DFT results

compound & space group & theory & calculated band gap including spin-orbit coupling [eV] & experimental value \\
\hline
YPd2Sn & P63/mmc & DFT-r2SCAN & 0.00 & YPd2Sn (D0_3 (BiF3 type), Fm-3m): band gap 0 eV (a metal, no gap) \\
Ir4LaSi2 & P4_2/mnm, #136 & DFT-r2SCAN & 0.00 & - \\